Simulation summary

## Ir(C2H4)2(acac) adsorbed on Ir(111) precovered with 23.0 B per nm², 1.61 nm² cell, acac: acetylacetonate
rev-vdW-DF2 results
remark: the layer has a lower arrangement that the search missed; the search may have missed a lower arrangement of the layer
smallest bond length between Ir of the adsorbate and B of the surface: 2.15 Å
smallest bond length between C of the adsorbate and B of the surface: 1.67 Å
longest Ir–C bond in the adsorbed species: 2.18 Å
length of the longest C-C bond within the adsorbed species: 1.50 Å
longest Ir–O bond in the adsorbed species: 2.35 Å
longest C–O bond in the adsorbed species: 1.25 Å